Formula & Space group & Case & Functional & Result & experiment \\
\hline
WCuSi & Ibam & - & r2SCAN meta-GGA & formation energy -0.08 eV per atom & - \\
Ni$_{3}$Al$_{4}$Ge$_{3}$ & No. 229 & - & r2SCAN meta-GGA & bulk modulus 119 GPa & - \\
MgZr$_{8}$Pb$_{3}$C$_{6}$ & No. 193 & - & r2SCAN meta-GGA & formation energy -0.72 eV per atom & - \\
CuFe$_{2}$Au$_{2}$F$_{14}$ & No. 2 & - & r²SCAN+rVV10 & formation energy -1.86 eV per atom & - \\
Ta3CoB3 & Cmcm & (010) surface & r2SCAN meta-GGA & surface energy 3.55 J/m² & - \\
rock-salt MnO & Fm-3m & - & r²SCAN+U & largest atomic moment 4.25 μB; magnetisation 0.00 T; lead of parallel spins over the best other order -71 meV per magnetic atom & ordered moment 4.7 μB (rock-salt, for Mn) \\
Ni$_{5}$B$_{3}$ & No. 130 & - & r2SCAN meta-GGA & volume 8.4 Å³ per atom & - \\
BaHgICl(001) surface & No. 129 & - & r2SCAN meta-GGA & surface energy 0.05 J/m² & - \\
MgCu$_2$SiTe$_4$ & No. 166 & - & r²SCAN+rVV10 & formation energy -0.16 eV per atom & - \\
K$_{4}$BN$_{2}$Cl & No. 6 & - & r2SCAN meta-GGA & density 2.03 g/cm³; energy above competing phases 21 meV/atom; cohesive energy 3.52 eV/atom & - \\
Zr$_{2}$B$_{2}$N & No. 166 & - & r2SCAN meta-GGA & shear modulus 204 GPa; Young's modulus 481 GPa & - \\
Ti$_{2}$RuO$_{5}$ & No. 14 & - & r²SCAN+U & formation energy -2.62 eV per atom & - \\